DFT results

## otherwise H-covered Si(001)-2×1 with rebonded SB steps, reaction CH3* + H* → CH4(g) (recombinative desorption) at two neighbouring rebonded atoms at a step's foot (Si-CH3 and Si-H), 4.73 nm² cell
rev-vdW-DF2//r2SCAN+rVV10 results
remark: not checked against measurements; a state with two lone dangling bonds may have a lower, spin-polarized form
ΔE_rxn (separated products): 2.07 eV
reaction energy to the adsorbed products, before desorption: 1.94 eV
desorption energy E_des (gaseous product): 0.13 eV

## the reaction ring-C6* → chain-C6* on Al/Ir-terminated IrAl(110), chain-C6: a chain of bare carbon atoms, ring-C6: a ring of bare carbon atoms
r2SCAN+rVV10//rev-vdW-DF2 results
remark: not checked against measurements
ΔE_rxn (species adsorbed separately): -1.05 eV

## CH2OH(ads) → CHOH(ads) + H(ads) on RhAl(110) with mixed Al/Rh termination
r2SCAN+rVV10//rev-vdW-DF2 results
remark: not checked against measurements
ΔE_rxn (species adsorbed separately): 0.11 eV

## OH-covered wurtzite ZnO(0001) with 5.6 bridging OH groups per nm², reaction OH* + EtSH → SEt* + H2O (surface group's replacement), lateral cell area of 1.08 nm²
rev-vdW-DF2//r2SCAN+rVV10 results
remark: not checked against measurements; the polar slab has an unscreened field; the product isn't quite the equation's
E(separated products) − E(separated reactants): -0.64 eV
E_rxn with the gaseous product still adsorbed, relative to the separated reactants: -1.63 eV
desorption energy E_des (gaseous product): 0.99 eV

## SiH2F* dissociation to SiH2* + F* at the (111) surface of molybdenum
RPBE//rev-vdW-DF2 results
remark: not checked against measurements
ΔE_rxn (species adsorbed separately): -0.29 eV

## surface decomposition of SiFI* to SiF* + I* on the Si termination of TaSi2(10-12)
optB88-vdW//rev-vdW-DF2 results
remark: not checked against measurements; the surface itself rearranges
ΔE_rxn (species adsorbed separately): -0.84 eV

## decomposition of adsorbed Si(CH3)(CHCH2) to adsorbed SiCH3 and adsorbed CH2CH on the Cu(111) surface
RPBE//rev-vdW-DF2 results
remark: not checked against measurements
ΔE_rxn (species adsorbed separately): 0.65 eV

## Langmuir–Hinshelwood step CoH* + H* → Co* + H2* on the Al/Co-terminated (110) face of CoAl
rev-vdW-DF2 results
remark: this method puts whole depositions too far uphill; the program warned about an electronic state
ΔE_rxn (species adsorbed separately): 1.03 eV

## hydroxylated monoclinic HfO2(001), with 7.6 bridging OH per nm², reaction O-H* + WF6 → O-WF5* + HF (first ligand exchange), lateral cell size 1.06 nm²
rev-vdW-DF2//r2SCAN+rVV10 results
remark: not checked against measurements; other bonds change too
net energy change from isolated reactants to isolated products: -1.38 eV
net energy change for adsorption plus surface reaction, starting from separated reactants and excluding product desorption: -0.43 eV

## decomposition of adsorbed CCHCHCHCO to adsorbed CHCHCHC and adsorbed CO on the Ni(111) surface
RPBE//rev-vdW-DF2 results
remark: not checked against measurements
ΔE_rxn (species adsorbed separately): -0.74 eV

## surface reaction SiHF* → SiF* + H* on the Si-terminated MnP-type RhSi(011) surface (axes b < a < c)
r2SCAN+rVV10//rev-vdW-DF2 results
remark: not checked against measurements
ΔE_rxn (species adsorbed separately): 0.09 eV

## Ru(CH2CHCH2)2* dissociation to Ru(CH2CHCH2)(CH2CCH2)* + H* at the (0001) surface of ruthenium
rev-vdW-DF2 results
remark: this method puts whole depositions too far uphill
ΔE_rxn (species adsorbed separately): -0.41 eV